## Mn6FeGaN2 (Fm-3m), neutral Ga vacancy, 40-atom cell, from the pure elements
PBEsol results
remark: doubtful
defect formation energy: 3.3 eV

## BeZnTe2(11-20) surface (P3m1, #156), 4.1 Å film
HSE12s results
EA: 2.7 eV

## rock-salt scandium monoselenide(110) surface, 9.5 Å film
LDA results
electron work function: 3.4 eV

## Zr4O (R-3), C substituting for O (site 1 of 2), 1 in 6
r²SCAN results
electronic density of states near the Fermi level (within about 0.4 eV): 0.633 states/eV per atom

## BaPtGa2(11-20) surface (R-3m, #166), 8.6 Å film
r²SCAN results
surface energy σ: 0.8 J/m2

## chalcopyrite silver indium ditelluride
r²SCAN results
computed widest DOS gap near the Fermi level E_F: 0.543 eV
computed E_LUMO − E_HOMO: 0.543 eV
expt.: band gap 0.95 eV (chalcopyrite, thermal gap at 0 K)

## UV2O6 (P-31m, #162), Fe_V defect, 1 in 6
LDA+U results
net spin magnetic moment per cell: 13.9 μB
maximum atom-resolved spin moment: 3.414 μB

## LaCu2GeSi (I4mm, #107), In_Si defect, 1 in 5
r²SCAN results
lattice constant a: 4.226 Å
cell parameter along the c axis: 10.08 Å
average distance from the dopant site to its 5 nearest neighbors: 2.642 Å
lattice volume change on a per-atom basis: 2.602 %

## Sr2Zn2GeSn (P-6m2, #187), Al_Ge defect, 1 in 4
SOGGA results
remark: doubtful: it includes the strain energy of another functional's geometry
energy of substitution: 1.1 eV

## HfMoSn2Se8 (C2/m, #12), 2D sheet, 1 layer
PBEsol+DMFT results
remark: not the ground state
maximum long-time d-shell magnetic moment in the paramagnetic phase: 1.388 μB
largest unscreened (instantaneous) d-shell local moment: 2.184 μB

## monoclinic wolframite-type cupric tungstate (P2/c, #13)
PBEsol results
remark: not the ground state
computed VBM–CBM gap: 0.0 eV
expt.: CuWO4 (P-1): band gap 2.3 eV

## tristrontium diarsenide (Sr3As2) (Immm, #71), (010) surface, 8.9 Å film
sX-LDA results
remark: doubtful: it includes the strain energy of another functional's geometry
surface energy σ: 0.5 J/m2